An In atom (bonded to 5 O and 1 H; to 5 O without the defect; 2.07 Å from the defect) at an O vacancy holding two H (charge 0; as two H on metals; the missing O was bonded to 3 In and 1 Zn; nearest metals Zn at 1.9 Å, In at 2.1 Å, In at 2.2 Å, In at 2.8 Å and In at 3.0 Å) in amorphous indium zinc oxide with an atomic In:Zn ratio of 1:1 was studied in HSE06 on r2SCAN geometries (remark: such values missed their lab check, which had only other elements; a learned potential made the glass), where its quadrupole coupling constant C_Q of ¹¹⁵In equals -131 MHz. Within HSE06 on r2SCAN geometries, an In atom (bonded to 6 O; 3.45 Å from the defect) at an O vacancy (charge +2; the missing O was bonded to 1 In and 2 Ga; nearest metals Ga at 2.1 Å, Ga at 2.2 Å, In at 2.8 Å, In at 3.4 Å and In at 3.5 Å) in amorphous In-Ga-Zn oxide (In:Ga:Zn = 3:1:1) (remark: such values missed their lab check, which had only other elements; a learned potential made the glass) is found to have a quadrupole coupling constant C_Q of ¹¹⁵In of 173 MHz. An In atom (bonded to 6 O at 2.12 to 2.41 Å) in amorphous InGaZnO_x (In/Ga/Zn molar ratio 4/1/1) (quenched sample no. 7, free of defects) was studied in r2SCAN (remark: such values missed their lab check, which had only other elements; a learned potential made the glass), where its quadrupole coupling constant C_Q of ¹¹⁵In equals 136 MHz and its asymmetry parameter of the nuclear quadrupole interaction equals 0.52. Within HSE06 on r2SCAN geometries, an In atom (bonded to 5 O; 3.92 Å from the defect) at an O vacancy (charge +2; the missing O was bonded to 4 In; nearest metals In at 2.2 Å, In at 2.6 Å, In at 2.7 Å, In at 2.8 Å and In at 3.6 Å) in amorphous In$_2$O$_3$ (remark: such values missed their lab check, which had only other elements; a learned potential made the glass; includes a lasting rearrangement of the glass) is found to have a quadrupole coupling constant C_Q of ¹¹⁵In of 196 MHz. An In atom (bonded to 6 O; 3.92 Å from the defect) at interstitial H (charge -1; as a hydroxyl; nearest metals Ga at 2.3 Å, Ga at 2.4 Å, In at 2.8 Å, In at 3.0 Å and In at 3.1 Å) in amorphous indium gallium oxide with an atomic In:Ga ratio of 3:1 was studied in LAK on r2SCAN geometries (remark: such values missed their lab check, which had only other elements; a learned potential made the glass; it may ionize in a larger cell; metals trap two of the electrons, and in HSE06 such forms are almost never as stable as charge +1), where its quadrupole coupling constant C_Q of ¹¹⁵In equals -227 MHz. Within HSE06 on r2SCAN geometries, an In atom (bonded to 5 O; 3.72 Å from the defect) at an O vacancy (charge +2; the missing O was bonded to 1 In and 2 Ga; nearest metals Ga at 2.1 Å, Ga at 2.2 Å, In at 2.3 Å, Ga at 3.2 Å and In at 3.5 Å) in amorphous indium gallium oxide with an atomic In:Ga ratio of 2:1 (remark: such values missed their lab check, which had only other elements; a learned potential made the glass) is found to have a quadrupole coupling constant C_Q of ¹¹⁵In of -233 MHz. An In atom (bonded to 6 O; 3.40 Å from the defect) at interstitial H (charge -1; as H on metal; nearest metals In at 1.8 Å, In at 1.9 Å, In at 3.0 Å, In at 3.4 Å and Zn at 3.7 Å) in amorphous indium zinc oxide with an atomic In:Zn ratio of 2:1 was studied in HSE06 on r2SCAN geometries (remark: such values missed their lab check, which had only other elements; a learned potential made the glass; usually not the lowest form at this charge; includes a lasting rearrangement of the glass), where its quadrupole coupling constant C_Q of ¹¹⁵In equals -180 MHz. Within LAK on r2SCAN geometries, an In atom (bonded to 6 O; 3.70 Å from the defect) at interstitial H (charge -1; as a hydroxyl; nearest metals Zn at 2.5 Å, In at 2.6 Å, In at 2.8 Å, In at 2.9 Å and In at 3.3 Å) in amorphous In-Ga-Zn oxide (In:Ga:Zn = 10:1:1) (remark: such values missed their lab check, which had only other elements; a learned potential made the glass; it may ionize in a larger cell; metals trap two of the electrons, and in HSE06 such forms are almost never as stable as charge +1) is found to have a quadrupole coupling constant C_Q of ¹¹⁵In of -138 MHz. An In atom (bonded to 4 O and 1 H; to 5 O without the defect; 2.20 Å from the defect) at an O vacancy holding one H (charge -1; as H on metal; the missing O was bonded to 3 In and 1 Ga; nearest metals Ga at 2.0 Å, In at 2.3 Å, In at 2.3 Å, In at 2.4 Å and Ga at 2.8 Å) in amorphous InGaZnO_x (In/Ga/Zn molar ratio 2/3/1) was studied in LAK on r2SCAN geometries (remark: such values missed their lab check, which had only other elements; a learned potential made the glass; it may ionize in a larger cell; metals trap two of the electrons, and in HSE06 such forms are almost never as stable as charge +1; includes a lasting rearrangement of the glass), where its quadrupole coupling constant C_Q of ¹¹⁵In equals -95 MHz. An In atom (neighbours O at 2.12, 2.12, 2.14 and 2.16 Å; H at 1.80 Å; nearest metal Zn at 2.98 Å; 1.8 Å from the defect) at interstitial H (charge -1; as H on metal; nearest metals In at 1.8 Å, In at 2.2 Å, Zn at 2.4 Å, Ga at 3.1 Å and Ga at 3.3 Å) in amorphous InGaZnO4 was studied in HSE06 on r2SCAN geometries (remark: such values missed their lab check, which had only other elements; a learned potential made the glass; usually not the lowest form at this charge; includes a lasting rearrangement of the glass), where its quadrupole coupling constant C_Q of ¹¹⁵In equals 345 MHz and its asymmetry parameter of the nuclear quadrupole interaction equals 0.52. Within HSE06 on r2SCAN geometries, an In atom (bonded to 5 O at 2.07 to 2.17 Å) in amorphous indium gallium oxide with an atomic In:Ga ratio of 1:1 (quenched sample no. 6, free of defects) (remark: such values missed their lab check, which had only other elements; a learned potential made the glass) is found to have a quadrupole coupling constant C_Q of ¹¹⁵In of 245 MHz. An In atom (neighbours O at 2.04, 2.09, 2.18, 2.19 and 2.33 Å; nearest metal Zn at 3.15 Å; 2.38 Å from the defect) at an O vacancy (charge +2; the missing O was bonded to 1 In, 1 Ga and 1 Zn; nearest metals Zn at 2.2 Å, In at 2.4 Å, Ga at 2.7 Å, Ga at 3.2 Å and Ga at 3.8 Å) in amorphous InGaZnO_x (In/Ga/Zn molar ratio 1/4/1) was studied in LAK on r2SCAN geometries (remark: such values missed their lab check, which had only other elements; a learned potential made the glass), where its quadrupole coupling constant C_Q of ¹¹⁵In equals -344 MHz and its asymmetry parameter of the nuclear quadrupole interaction equals 0.78. An In atom (bonded to 5 O; 3.44 Å from the defect) at an O vacancy (charge +2; the missing O was bonded to 3 In; nearest metals In at 2.5 Å, In at 2.6 Å, In at 2.6 Å, In at 3.4 Å and In at 3.4 Å) in amorphous indium zinc oxide with an atomic In:Zn ratio of 5:1 was studied in r2SCAN (remark: such values missed their lab check, which had only other elements; a learned potential made the glass), where its quadrupole coupling constant C_Q of ¹¹⁵In equals -289 MHz and its asymmetry parameter of the nuclear quadrupole interaction equals 0.73. Within r2SCAN, an In atom (bonded to 6 O; 2.72 Å from the defect) at interstitial H (charge +1; as a hydroxyl; nearest metals Zn at 2.3 Å, Zn at 2.4 Å, In at 2.5 Å, Zn at 2.5 Å and Zn at 2.6 Å) in amorphous indium zinc oxide with an atomic In:Zn ratio of 1:2 (remark: such values missed their lab check, which had only other elements; a learned potential made the glass) is found to have a quadrupole coupling constant C_Q of ¹¹⁵In of -92 MHz and an asymmetry parameter of the nuclear quadrupole interaction of 0.27. Within r2SCAN, an In atom (bonded to 6 O; 3.89 Å from the defect) at an O vacancy (charge 0; the missing O was bonded to 2 In and 1 Ga; nearest metals In at 1.6 Å, Ga at 1.8 Å, In at 2.7 Å, Ga at 3.0 Å and Ga at 3.3 Å) in amorphous indium gallium oxide with an atomic In:Ga ratio of 1:2 (remark: such values missed their lab check, which had only other elements; a learned potential made the glass) is found to have a quadrupole coupling constant C_Q of ¹¹⁵In of -188 MHz and an asymmetry parameter of the nuclear quadrupole interaction of 0.44. An In atom (bonded to 5 O; 2.69 Å from the defect) at interstitial H (charge -1; as a hydroxyl; nearest metals Ga at 2.6 Å, In at 2.7 Å, In at 2.8 Å, In at 3.0 Å and In at 3.4 Å) in amorphous InGaZnO_x (In/Ga/Zn molar ratio 3/2/1) was studied in LAK on r2SCAN geometries (remark: such values missed their lab check, which had only other elements; a learned potential made the glass; it may ionize in a larger cell; metals trap two of the electrons, and in HSE06 such forms are almost never as stable as charge +1), where its quadrupole coupling constant C_Q of ¹¹⁵In equals -313 MHz. Within HSE06 on r2SCAN geometries, an In atom (bonded to 6 O at 2.07 to 2.23 Å) (the lower in coupling of 2 such) in amorphous InGaZnO_x (In/Ga/Zn molar ratio 2/1/1) (quenched sample no. 8, free of defects) (remark: such values missed their lab check, which had only other elements; a learned potential made the glass) is found to have a quadrupole coupling constant C_Q of ¹¹⁵In of -158 MHz. Within HSE06 on r2SCAN geometries, an In atom (bonded to 4 O and 1 H; to 5 O without the defect; 1.91 Å from the defect) at an O vacancy holding one H (charge +1; as H on metal; the missing O was bonded to 1 In and 2 Zn; nearest metals Zn at 1.8 Å, In at 2.0 Å, Zn at 2.6 Å, Zn at 3.4 Å and Zn at 3.4 Å) in amorphous InGaZnO_x (In/Ga/Zn molar ratio 2/1/3) (remark: such values missed their lab check, which had only other elements; a learned potential made the glass) is found to have a quadrupole coupling constant C_Q of ¹¹⁵In of -332 MHz. Within HSE06 on r2SCAN geometries, an In atom (neighbours O at 2.00, 2.04, 2.06 and 2.18 Å; nearest metal In at 3.30 Å; 2.56 Å from the defect) at interstitial H (charge +1; as a hydroxyl; nearest metals Zn at 2.4 Å, Zn at 2.4 Å, In at 2.6 Å, Ga at 2.7 Å and In at 2.9 Å) in amorphous InGaZnO_x (In/Ga/Zn molar ratio 5/1/6) (remark: such values missed their lab check, which had only other elements; a learned potential made the glass) is found to have a quadrupole coupling constant C_Q of ¹¹⁵In of 362 MHz and an asymmetry parameter of the nuclear quadrupole interaction of 0.68. An In atom (bonded to 5 O; to 6 O without the defect; 2.67 Å from the defect) at an O vacancy (charge +2; the missing O was bonded to 2 In, 1 Ga and 1 Zn; nearest metals In at 2.1 Å, Zn at 2.3 Å, Ga at 2.5 Å, In at 2.7 Å and In at 3.4 Å) in amorphous InGaZnO_x (In/Ga/Zn molar ratio 4/2/3) was studied in LAK on r2SCAN geometries (remark: such values missed their lab check, which had only other elements; a learned potential made the glass), where its quadrupole coupling constant C_Q of ¹¹⁵In equals 302 MHz. Within r2SCAN, an In atom (bonded to 6 O at 2.06 to 2.56 Å) in amorphous In-Ga-Zn oxide (In:Ga:Zn = 2:1:2) (defect-free, quenched sample 7) (remark: such values missed their lab check, which had only other elements; a learned potential made the glass) is found to have a quadrupole coupling constant C_Q of ¹¹⁵In of 232 MHz and an asymmetry parameter of the nuclear quadrupole interaction of 0.66. An In atom (bonded to 6 O; 3.63 Å from the defect) at an O vacancy with one H 2.4 Å away (charge -1; as H on metal; the missing O was bonded to 3 Ga; the metals nearest to the vacant site are Ga at 1.4 Å, Zn at 2.0 Å, Ga at 2.3 Å, Zn at 3.0 Å and Ga at 3.2 Å) in amorphous InGaZnO_x (In/Ga/Zn molar ratio 1/2/1) was studied in r2SCAN (remark: such values missed their lab check, which had only other elements; a learned potential made the glass; metals trap two of the electrons, and in HSE06 such forms are almost never as stable as charge +1; the sign means little, as η is near 1), where its quadrupole coupling constant C_Q of ¹¹⁵In equals 195 MHz and its asymmetry parameter of the nuclear quadrupole interaction equals 0.96.